Calculated properties

With r2SCAN+rVV10//rev-vdW-DF2, we obtain for AlH on Al-terminated RuAl(100) (remark: the same calculation in rev-vdW-DF2 missed its lab check) a ΔEf vs. Al(s) and H2(g) of 0.44 eV.

With HISS, we obtain for interstitial F in a non-crystalline In-Ga-Zn mixed oxide (In:Ga:Zn = 1:1:2 by moles of metal) (at a site where it rests at charge -1 as a fluoride ion, with F bonded to Zn at 2.01 Å, In at 2.16 Å, Fermi level at the conduction band minimum, against ½F2) (remark: a learned potential made the glass; not checked against measurements; one site in one model) a formation energy in charge state -1 of -4.19 eV.

Calculations on the CHCHCHCHCO adsorbate on Rh(111) with RPBE//rev-vdW-DF2 (remark: the same calculation in rev-vdW-DF2 missed its lab check) yield a formation energy (gas-phase references: CH4, H2O, H2) of 6.72 eV.

Calculations on Ta(C2H5)F4 on Al-terminated Al3Ta(110) with r2SCAN+rVV10//rev-vdW-DF2 (remark: the same calculation in rev-vdW-DF2 missed its lab check; some starts fell apart, so it may be short-lived) yield a ΔE_form (ref. Ta(s), CH4(g), HF(g), H2(g)) of -5.38 eV.

With rev-vdW-DF2, we obtain for CHCCH adsorbed on Mo(111) (remark: this method missed its lab check) a formation energy w.r.t. CH4(g) + H2(g) of 2.31 eV.

With HISS, we obtain for the chlorine-on-oxygen substitutional defect in InGaZnO4 (amorphous) (at an O site originally bonded to Ga at 1.83 Å, Zn at 1.93 Å, Zn at 1.96 Å, Fermi level at the conduction band minimum, against ½Cl2 and ½O2) (remark: a learned potential made the glass; not checked against measurements; one site in one model) a formation energy in charge state +1 of 1.37 eV.

Calculations on CCN on Si-terminated TaSi2(10-12) with RPBE//rev-vdW-DF2 (remark: the same calculation in rev-vdW-DF2 missed its lab check; the surface itself rearranges) yield a formation energy (gas-phase references: CH4, NH3, H2) of 4.10 eV.

With rev-vdW-DF2, we obtain for the CH3C(C)CHC(CH3)CHO adsorbate on Ru(10-11) (remark: this method missed its lab check) a formation energy (gas-phase references: CH4, H2O, H2) of 4.36 eV.

With r2SCAN, we obtain for O vacancy near the amorphous Al2O3/amorphous InGa3Zn2O8 interface (4.2 Å into the amorphous Al2O3 from interface 1, at a site bonded to 4 Al, Fermi level at the VBM of amorphous InGa3Zn2O8, against O2 molecules) (remark: one site in one model; a lower structure may be missing; not checked against measurements) a defect formation energy in charge state +2 of 1.03 eV.

Calculations on N on O's site in amorphous In-Ga-Zn oxide (In:Ga:Zn = 3:1:1) (at an O site originally bonded to In at 2.06 Å, In at 2.06 Å, In at 2.17 Å, Fermi level at the conduction band minimum, against ½N2 and ½O2) with HISS (remark: a learned potential made the glass; not checked against measurements, and a related check on crystals missed; a single hole may be bound too weakly; one site in one model) yield a formation energy in charge state 0 of 4.31 eV.

Calculations on the AlH3F adsorbate on Ir(111) with RPBE//rev-vdW-DF2 (remark: the same calculation in rev-vdW-DF2 missed its lab check; a bond is so stretched that an adsorbate may be little more than its pieces) yield a formation energy relative to Al(s), HF(g) and H2(g) of -4.28 eV.

With RPBE//rev-vdW-DF2, we obtain for Ru(CO)3 adsorbed at the Ru/Si-terminated (110) face of CsCl-type RuSi (remark: the same calculation in rev-vdW-DF2 missed its lab check) a ΔE_form (ref. Ru(s), CH4(g), H2O(g), H2(g)) of 5.28 eV.

Calculations on Al(CH3)F on Al-terminated Al3Ti(110) with optB88-vdW//rev-vdW-DF2 (remark: the same calculation in rev-vdW-DF2 missed its lab check) yield a ΔE_form (ref. Al(s), CH4(g), HF(g), H2(g)) of -2.11 eV.

Calculations on SiHN(CH3)2 adsorbed on Si-terminated ZrSi2(021) (axes c < a < b) with optB88-vdW//rev-vdW-DF2 (remark: the same calculation in rev-vdW-DF2 missed its lab check) yield an E_f (vs. CH4(g), NH3(g), SiH4(g), H2(g)) of 0.56 eV.

Calculations on atomic C adsorbed on Si-terminated C54-TiSi2(111) with RPBE//rev-vdW-DF2 (remark: the same calculation in rev-vdW-DF2 missed its lab check; the surface itself rearranges) yield a formation energy w.r.t. CH4(g) + H2(g) of 1.90 eV.

Calculations on MoHCp adsorbed on Si-terminated Mo3Si(110) with r2SCAN+rVV10//rev-vdW-DF2 (remark: the same calculation in rev-vdW-DF2 missed its lab check) yield a formation energy relative to Mo(s), CH4(g) and H2(g) of 4.60 eV.

Calculations on the CHCHO adsorbate on W(110) with RPBE//rev-vdW-DF2 (remark: the same calculation in rev-vdW-DF2 missed its lab check) yield a formation energy (gas-phase references: CH4, H2O, H2) of 1.86 eV.

With r2SCAN+rVV10//rev-vdW-DF2, we obtain for CCHCHCHC* on Al/Sc-terminated Al3Sc(111) (remark: the same calculation in rev-vdW-DF2 missed its lab check) a formation energy w.r.t. CH4(g) + H2(g) of 6.81 eV.

Calculations on cyclo[C(CH2CH3)CH2CH2CHCH] on Si-terminated IrSi(011) (axes b < a < c) with r2SCAN+rVV10//rev-vdW-DF2 (remark: the same calculation in rev-vdW-DF2 missed its lab check) yield a formation energy w.r.t. CH4(g) + H2(g) of 5.21 eV.

Calculations on substitutional F on the O site in amorphous Ga-Zn-O (Ga:Zn = 1:1) (at an O site originally bonded to Ga at 1.83 Å, Zn at 1.97 Å, Zn at 2.07 Å, Zn at 2.31 Å, Fermi level at the conduction band minimum, against ½F2 and ½O2) with DD-PBE0 (remark: a learned potential made the glass; not checked against measurements; one site in one model) yield a formation energy in charge state +1 of 0.25 eV and a formation energy in charge state -1 of 0.00 eV.

With RPBE, we obtain for the Al vacancy on fcc Al(311) (in a larger cell of 132 sites, ideal cut) (remark: not checked against measurements) a formation energy with respect to the bulk of 0.23 eV.

With HSE06, we obtain for substitutional N on the O site in amorphous In-Ga-O (In:Ga = 1:1) (at an O site originally bonded to Ga at 1.83 Å, In at 2.09 Å, In at 2.10 Å, Fermi level at the conduction band minimum, against ½N2 and ½O2) (remark: a learned potential made the glass; not checked against measurements, and a related check on crystals missed; one site in one model; includes a lasting rearrangement of the glass) a formation energy in charge state +1 of 6.55 eV.

With r2SCAN, we obtain for an O vacancy near the interface of monoclinic-phase ZrO2(001) on an amorphous SiO2 layer (1.5 Å into the monoclinic ZrO2 from interface 1, at a site bonded to 3 Zr, Fermi level at the VBM of monoclinic ZrO2, against O2 molecules) (remark: one site in one model; not checked against measurements) a defect formation energy in charge state +1 of 3.51 eV, a defect formation energy in charge state 0 of 6.81 eV, a defect formation energy in charge state -1 of 10.98 eV and a defect formation energy in charge state -2 of 15.66 eV.

Calculations on AlH(CH3) adsorbed on Al-terminated θ-CuAl2(001) precovered with 21.9 Cu per nm² (1.46 nm² cell) with rev-vdW-DF2 (remark: this method missed its lab check on clean surfaces; the surface itself rearranges; a bond is so stretched that an adsorbate may be little more than its pieces; the layer rearranges into a lower form than its reference; an adsorbed state may be short-lived; the layer has a lower arrangement that the search missed; the layer is metastable) yield a ΔEf vs. Al(s) and CH4(g) of -0.99 eV and a ΔE_ads relative to the clean surface (positive = weaker adsorption) of -0.99 eV.

With rev-vdW-DF2, we obtain for PtCp adsorbed on Si-terminated PtSi(011) (axes b < a < c) (remark: this method missed its lab check) a formation energy relative to Pt(s), CH4(g) and H2(g) of 4.86 eV.

With RPBE//rev-vdW-DF2, we obtain for the CH3CH adsorbate on Pt(111) (remark: the same calculation in rev-vdW-DF2 missed its lab check) a formation energy w.r.t. CH4(g) + H2(g) of 1.95 eV.

With RPBE//rev-vdW-DF2, we obtain for the CH3N(CH)CH2CN(CH2)CH3 adsorbate on Co(0001) (remark: the same calculation in rev-vdW-DF2 missed its lab check) a formation energy (gas-phase references: CH4, NH3, H2) of 9.96 eV.

With r2SCAN+rVV10//rev-vdW-DF2, we obtain for the Al(CH3)Cl adsorbate on Cu(111) (remark: the same calculation in rev-vdW-DF2 missed its lab check) a ΔE_form (ref. Al(s), CH4(g), HCl(g), H2(g)) of -1.60 eV.

With rev-vdW-DF2, we obtain for Ti(NH3)I4* on N/Ti-terminated TiN(100) (remark: this method missed its lab check) a ΔE_form (ref. Ti(s), HI(g), NH3(g), H2(g)) of -9.12 eV.

Calculations on substitutional Cl on the O site in amorphous In-Zn-O (In:Zn = 5:1) (at an O site originally bonded to Zn at 2.04 Å, In at 2.27 Å, In at 2.32 Å, In at 2.43 Å, In at 2.53 Å, Fermi level at the conduction band minimum, against ½Cl2 and ½O2) with HSE06 (relaxed in HSE06) (remark: a learned potential made the glass; not checked against measurements; one site in one model) yield a formation energy in charge state +1 of 1.02 eV and a formation energy in charge state -1 of 3.24 eV.

Calculations on the chlorine-on-oxygen substitutional defect in Ga2O3 (amorphous) (at an O site originally bonded to Ga at 1.81 Å, Ga at 1.87 Å, Ga at 1.92 Å, Fermi level at the conduction band minimum, against ½Cl2 and ½O2) with r2SCAN (remark: a learned potential made the glass; not checked against measurements; one site in one model) yield a formation energy in charge state +1 of 4.42 eV and a formation energy in charge state -1 of 4.81 eV.

Calculations on CNH2 adsorbed on Si-terminated hexagonal MoSi2(10-11) with rev-vdW-DF2 (remark: this method missed its lab check) yield a formation energy (gas-phase references: CH4, NH3, H2) of 1.34 eV.